Simulation summary

When NZP-type calcium zirconium phosphate(01-12) (P termination above O, from the bulk band edges) is calculated with r2SCAN, the electron affinity is 3.8 eV.